Calculated properties

With HSE06-D3(BJ)//r2SCAN+rVV10, we obtain for a neutral N atom on Sb's site in clean AlSb(110) surface (in-plane supercell area 1.61 nm²) (remark: r2SCAN+rVV10 missed its lab check) a segregation energy from the 6th layer to the outermost layer, negative when segregation is favoured of -1.07 eV, an energy change on moving the atom from the sixth layer to the second layer of -0.69 eV, a total-energy difference E_3rd layer − E_6th layer of 0.00 eV and an energy of the atom in the fourth layer relative to the sixth layer of -0.10 eV. With ωB97M-V//r2SCAN+rVV10, we obtain for a neutral Al atom on In's site in clean InAs(110) surface (in-plane supercell area 1.57 nm²) (remark: r2SCAN+rVV10 missed its lab check) a segregation energy from the 6th layer to the outermost layer, negative when segregation is favoured of 0.27 eV, an energy change on moving the atom from the sixth layer to the second layer of -0.02 eV, a total-energy difference E_3rd layer − E_6th layer of 0.00 eV and an energy of the atom in the fourth layer relative to the sixth layer of 0.00 eV.